Y4ZnGa3 [Pmm2], Sn substituting for Ga (site 3 of 3), 1 in 12 | DFT-PBEsol | energy of substitution -0.32 eV
ZnLiKTe2 [I-4m2] | DFT (r2SCAN) | volume per atom 28.7 A^3/atom
NiO2 [P63mc], sheet, 1 layer | HSE06+D3 | cleaving energy 0.27 J/m2
InAl4AsSb4 [R3m], (11-20) surface, 6.5 Å film | DFT (LDA) (remark: doubtful: it includes the strain energy of another functional's geometry) | surface energy 0.68 J/m2
Pt2V3Nb3 [R32] | hybrid DFT (HSE06) (remark: doubtful: it includes the strain energy of another functional's geometry) | formation enthalpy -0.47 eV per atom
NbTi2C3 [P-3m1], (11-20) surface, 9.2 Å film | DFT (r2SCAN) | computed VBM–CBM gap 0.00 eV
Pd3CaGe2 [P63/mmc], V_Pd^× (7-fold site), 36-site supercell | MVS | DOS near E_F (about ±0.4 eV) 0.427 states/eV per atom
MoWS2Se2, Br_Se (next to 2 Mo and 1 W) in a sheet, 1/12 substitution | DFT (r2SCAN) (remark: doubtful) | work function φ 4.52 eV
InB3N4 (11-20) [P3m1], t_film = 6.9 Å | DFT (r2SCAN) | surface energy -0.77 J/m2
Ca2AgAuAs2, (11-20) film, about 9 Å thick, with Hg for the outermost Ag | LDA (VWN) | DOS near E_F (about ±0.2 eV) 0.387 states/eV per atom
NiAu4Ag [P4/mmm] | optPBE-vdW | DOS near E_F (about ±0.4 eV) 0.693 states/eV per atom
AlPt2Y (11-20) [R-3m], t_film = 4.3 Å | DFT (r2SCAN) | surface energy 1.48 J/m2
Co3WTi4 [P4/mmm] | MACE-MPA-0 (machine-learned potential) | volume per atom 13.9 A^3/atom
Hg3BeS4 [I-42m], Ag_Hg (site 1 of 2), 1/24 substitution | DFT (r2SCAN) | lattice constant a 5.665 Å | unit-cell parameter c 11.12 Å | average distance from the impurity site to the 4 nearest atoms 2.533 Å | relative change in volume per atom -0.419 %
CoAu2CuSn4 [P3m1], (11-20) surface, 10.3 Å film | DFT (r2SCAN) | work function φ 4.53 eV
Co2NiAgAl4 [Cmmm], neutral Ag-on-Al antisite, 32-atom cell, from the pure elements | hybrid DFT (HSE06) (remark: doubtful: it includes the strain energy of another functional's geometry) | formation energy 1.50 eV
MnBa3Sb2O6 [P-3], La_Ba (9-fold site), 1/9 substitution | DFT (r2SCAN) | DOS near E_F (about ±0.4 eV) 0.159 states/eV per atom | spin polarization P close to the Fermi level 18.66 % | total magnetization of the cell 14.16 μB | maximum local spin moment 4.218 μB
thortveitite-type In2Ge2O7 [C2/m], Se substituting for Ge, 1 in 8 | HISS (remark: doubtful: this method may have relaxed the cell to another structure than the given one) | computed largest gap near E_F 3.114 eV | computed ε(lowest unoccupied) − ε(highest occupied) 3.114 eV [lab value: undoped In2Ge2O7 (C2/m): band gap = 4.43 eV]
Ag2Au2La [I4/mmm] | optB88-vdW | volume per atom 22.7 A^3/atom
IrRhP4 [Pc] | LC-ωPBE | computed VBM–CBM gap 5.51 eV
NiBa2P [R3m], V_Ba^× (site 2 of 2), supercell size: 28 atoms, reference: pure elements | r2SCAN+rVV10 | formation energy 1.98 eV
GaSb (11-20) [R-3m], t_film = 8.7 Å | DFT (r2SCAN) | computed minimum direct energy gap 0.915 eV [lab value: bulk GaSb (sphalerite, F-43m): band gap = 0.68 eV (298 K)]
MgZn5B2N6 [I4/mmm] | DFT-PBEsol | volume per atom 10.3 A^3/atom
Zn3CdSe4 [Amm2], Br_Se (next to 2 Cd and 2 Zn), 1/16 substitution | r2SCAN+D4 (remark: doubtful: it includes the strain energy of another functional's geometry) | energy of substitution 1.25 eV
Cu3Co2Zr3 [P-62m] | MACE-MPA-0 (machine-learned potential) | lowest optical phonon frequency at Γ (imaginary shown as negative) 106.0 cm⁻¹
BiCuPd6 [P4/mmm], Pb_Bi, 1/4 substitution | r2SCAN+SOC | energy of substitution -0.19 eV
AlIn5N3As3 [Cm] | DFT (r2SCAN) | DOS near E_F (about ±0.4 eV) 0.048 states/eV per atom
SnAl2HgO6 [R-3] | hybrid DFT (HSE06) | computed VBM–CBM gap 3.13 eV
MnV4PtC2 [Immm] | AM05 (remark: doubtful: it includes the strain energy of another functional's geometry) | formation energy referenced to the Immm phases of V5PtC2 and Mn5PtC2 -115.3 meV per atom
Ta3HfSi2 [Fmm2] | HSE12s | DOS near E_F (about ±0.4 eV) 0.452 states/eV per atom
Ga2Pd2ScLa, slab model of the (10-10) surface, thickness ~12 Å, Zn replacing the outermost Ga atoms | PBEsol+DMFT | largest long-lived d-shell local moment in the paramagnetic state 0.014 μB | max. instantaneous d moment 0.779 μB | quasiparticle mass enhancement factor m*/m_b 1.005
SnAl2Sr3Ge [Imm2] | DFT-PBEsol | lowest optical phonon frequency at Γ (imaginary shown as negative) 55.91 cm⁻¹